| crystal | system | functional | remark | result |
|---|---|---|---|---|
| p(2×2)-reconstructed Si(100) (initially bare, buckled dimers) after an uptake of 10.2 Cl atoms nm⁻² | one impact of a neutral 35 eV Ar atom, normally incident, offset 0.1 Å from the centre of the widest interatomic gap at the top, straight-line path 0.29 Å from the Cl 1.1 Å below the top and 0.60 Å from the Si 3.0 Å below the top, Ts = 0 K | r²SCAN molecular dynamics | one trajectory, not a mean | E_kin of the remaining atoms at the final time step (371 fs) 9.97 eV; end-of-run PE gain (after 371 fs) 15.39 eV; energy lost to the surrounding solid (modeled as damping) by the end of the simulation at 371 fs 8.95 eV |
| restructured bare β-Si₃N₄(0001) surface | one impact of a neutral 50 eV Ar atom, incident at 75° from the normal, on a line that passes 0.98 Å from N at the top and 1.38 Å from Si 0.6 Å below the top, slab at 0 K | r²SCAN molecular dynamics | one trajectory, not a mean | E_kin of the remaining atoms at the final time step (203 fs) 3.87 eV; end-of-run PE gain (after 203 fs) 4.31 eV; energy lost to the surrounding solid (modeled as damping) by the end of the simulation at 203 fs 4.24 eV |